First-principles data

Within r2SCAN+rVV10, (Na, Ta) co-substituted perovskite SrTiO₃ (4 Na on Sr sites and 4 Ta on Ti sites per 8 formula units) (P1, one SQS, σ_ij = 0) (remark: not checked against measurements) is found to have an oxygen character of the valence-band-edge states of 0.97, a Ti weight at the conduction band minimum (CBM) of 0.55 and a Ta weight at the conduction band minimum (CBM) of 0.39.
the gas-phase protolysis WBr5 + CH3SH → W(CH3S)Br4 + HBr was studied in r2SCAN-D4//ωB97X-D3(BJ) (remark: the same calculation in ωB97M-V missed its lab check on transition metals' reaction enthalpies; strong spin-orbit coupling is left out), where its enthalpy change from reactants to products at 298 K equals -29.4 kJ/mol.
An O atom (in O2; bonded to O, and to Ge of the surface; one of 2 alike) of reacted O2 (inserted into a surface Ge-Ge bond) on (2×1)-reconstructed Ge(100) surface with one Ge–OH and one Ge–H per dimer, all Ge–OH on the same side of the row (surface coverage 0.78 nm⁻²) was studied in r2SCAN ΔSCF on r2SCAN+rVV10 geometries (remark: not checked against measurements; other products may be lower; less sure, as electrons probably drifted into a level that the hole pulls down), where its shift in O 1s core ionisation energy relative to oxygen attached to 2 H in H₂O gas equals -3.89 eV and its final-state contribution to the O 1s core-level shift relative to O bonded to 2 H in gas-phase H₂O equals -5.07 eV.
Within r2SCAN+rVV10, a wurtzite ZnO(0001) slab between two CoAl(110) contacts held at equal potential (8 cation planes thick, CsCl-type CoAl strained to fit the film, single domain, planes counted from the interface that the polarization points away from) (remark: not checked against measurements; an interface reacted) is found to have a mean Bader charge per cation in cation plane 7 of 1.26 e and a mean Bader charge per cation in cation plane 8 of 0.92 e.
Within ωB97M-V/SMD//B3LYP-D4, the second reaction intermediate of Ti-O bond breaking in the wet etching of TiO₂ by aqueous HF₂⁻ (cluster model Ti(OH)₃-OTi(OH)₃) (no further explicit waters, etchant at 1 mol/L, a path on which the metal first binds the new group; at this point: with the bond whole and a new group other than water on the metal) is found to have a Wiberg bond order between the central Ti and the leaving O of 0.63, a net atomic charge of the titanium centre from intrinsic atomic orbitals of 1.48 e and an IAO charge on the leaving O of -0.78 e.
the reaction Rh(cyclo[C(CH2)CHCHCHCH])* → Rh* + cyclo[C(CH2)CHCHCHCH]* on Rh(100) was studied in harmonic transition-state theory on RPBE//rev-vdW-DF2 (remark: an adsorbate's ring lies on the surface, and has nearly left its metal), where its base-10 logarithm of the forward reaction rate constant in s⁻¹ at 200 °C equals 4.5, its base-10 logarithm of the forward reaction rate constant in s⁻¹ at 300 °C equals 5.9 and its base-10 logarithm of the forward reaction rate constant in s⁻¹ at 400 °C equals 6.9.
Within r2SCAN+rVV10, CHF3 adsorbed on Si0.5Ge0.5(100), with OH on each dimer's Si and H on its Ge, on alternate sides of the row (coverage 0.82 per nm², intact) (remark: one random arrangement of the alloy) is found to have a closest H···F hydrogen-bonding contact, surface O-H as donor of 2.16 Å, a largest C-F bond length change upon adsorption of 0.012 Å and a largest C-H bond length change upon adsorption of -0.004 Å.
Iridium incorporated on the carbon sublattice in 4H-carborundum (P6₃mc, #186) (polytype 4H, cubic (k) C lattice site, charge state q = +1) was studied in PBEsol (partly with r2SCAN force constants) + T-matrix (remark: not checked against measurements; the defect's scattering is probably a little low; a charged defect's resonance can depend on the cell's size; from a small supercell, whose images affect the defect strongly), where its lowest frequency of resonant phonon scattering, identified from phase shifts, sharp or broad equals 2.0 THz.
Within r2SCAN meta-GGA, interstitial Ag in amorphous ZrSiO₄ (q = +1, mean over supercells) (remark: a learned potential made the glass) is found to have a Q_Bader(Ag) at the initial minimum of the migration path of 0.72 e, an initial-state total magnetic moment for migration of 0.0 μB, a minimum Ag–neighbour separation at the beginning of the migration path of 2.26 Å and a deformation energy of the glass, initial site of the hop of 0.42 eV.
Within PBEsol on HSE06 geometries, interstitial H (charge +1; 0.2 Å into the amorphous SiO2 from the SiO2/HfO2 interface nearest the channel's lower face; nearest its centre are H at 0.0 Å, O at 1.0 Å and O at 1.8 Å) in a stack of HfO₂/SiO₂/(110) Si heterostructure (remark: atoms' shifts narrowly missed their lab check; one small model of the interface) is found to have an initial-state contribution to the defect-induced Si 2p binding-energy shift of an atom 2.7 Å from the defect's center of 0.31 eV, an initial-state contribution to the defect-induced O 1s binding-energy shift of an atom 2.7 Å from the defect's center of 0.20 eV, an initial-state contribution to the defect-induced Hf 4f binding-energy shift of an atom 3.1 Å from the defect's center of 0.09 eV, an initial-state contribution to the defect-induced O 1s binding-energy shift of an atom 3.1 Å from the defect's center of 0.36 eV, an initial-state contribution to the defect-induced O 1s binding-energy shift of an atom 3.2 Å from the defect's center of -0.04 eV and an initial-state contribution to the defect-induced O 1s binding-energy shift of an atom 3.3 Å from the defect's center of 0.23 eV.
Within LAK on r2SCAN geometries, a Ga atom (bonded to 5 O at 1.82 to 2.28 Å) in a-Ga₂O₃ (quenched, defect-free, sample ID 6) (remark: such values missed their lab check; a learned potential made the glass) is found to have a nuclear quadrupole coupling constant C_Q of ⁷¹Ga of 19.3 MHz.
Rhodium diffusing by the vacancy mechanism in niobium disilicide (P6₂22, #180) (replacing niobium, with a niobium-site vacancy as its partner) was studied in RPBE on r2SCAN geometries (remark: not checked against measurements), where its solute–vacancy binding energy (positive = attractive) equals 0.30 eV.